## clean (0001) facet of Ru, reaction HfCp(NMe2)3 → Hf(C5H5)(NMe2)2* + NMe2* (HfCp(NMe2)3 = (cyclopentadienyl)tris(dimethylamido)hafnium) at a full inhibitor layer of thiophene (bound by thiophene → C4H4S*; 2.5 per nm²), A = 1.57 nm², P = 10 Pa
transition-state theory on rev-vdW-DF2//r2SCAN+rVV10 results
remark: not checked against measurements; with estimated vibrations
log10 of the surface reaction rate constant relative to the adsorbed state, k in s⁻¹, T = 250 °C: -12.6

## single Mo atom adsorbed on clean MgO(100)
r2SCAN+rVV10 results
remark: this method missed its lab check on metal adatoms
adatom adsorption energy E_ads (gas-phase atom as zero, negative if bound): -0.637 eV

## the reaction SiIOH* → SiOH* + I* on Si-terminated hexagonal MoSi2(10-11)
optB88-vdW//rev-vdW-DF2 results
remark: not checked against measurements; the surface itself rearranges
ΔE_rxn (species adsorbed separately): -0.47 eV

## reaction SiF* → F* + Si* on Si-terminated C49-TiSi2(021) (axes a < c < b)
RPBE//rev-vdW-DF2 results
remark: the surface itself rearranges
activation barrier relative to the adsorbed reactant: 1.37 eV

## InGaZnO4 in a low-density amorphous state at 5.24 g/cm³, Ga atom (with a share of the trapped electrons; neighbours O at 1.84, 2.00 and 2.08 Å; nearest metal Zn at 2.75 Å; 1.44 Å from the defect) at an O vacancy (charge 0; the missing O was bonded to 1 Ga and 2 Zn; nearest metals Ga at 1.4 Å, Zn at 1.6 Å, Zn at 2.4 Å, Zn at 3.2 Å and In at 3.5 Å)
r2SCAN results
remark: a learned potential made the glass
increase in s-electron count within the atomic sphere relative to the same atom without the defect: 0.14

## Si(110) surface with all other sites capped by H, gain peak (mostly the Si-H stretch of SiH bonded to three Si) in the infrared difference spectrum (after less before, reacting groups only, field normal to the surface, 20 cm-1 line width) of the step Si2H5* → SiH* + SiH4(g) (at two bonded surface atoms (Si-Si2H5 and Si-H)), in-plane cell area of 1.3 nm²
r2SCAN+rVV10 results
remark: the product may have lower forms
harmonic vibrational frequency: 2183 cm-1

## a-Al2O3 on a-In3GaZn2O8, O atom (bonded to 2 Al at 1.69 to 1.70 Å with an angle of 136°; 3.7 Å from the defect's centre; 1.9 Å into the amorphous Al2O3 from the interface) at an O vacancy (charge +2; 4.2 Å into the amorphous Al2O3 from the interface) in a stack
HSE06 ΔSCF results
remark: atoms' shifts narrowly missed their lab check; one small model of the interface; includes a wider rearrangement of the stack
O 1s core-level shift relative to the same atom in the defect-free structure: 0.19 eV

## third transition state in the aqueous cleavage of the Si-O bond of Si(OSi(OH)3)F2-OSi(OH)3 (a cluster model of SiO2) by water, 3 further explicit waters, in pure water, associative path; at this point: Si-O breaks and H transfer
ωB97M-V/SMD//B3LYP-D4 results
Wiberg index of the scissile Si–O bond to the leaving group: 0.37
IAO-derived charge of the silicon center: 1.99 e
IAO partial charge of the leaving oxygen atom: -0.92 e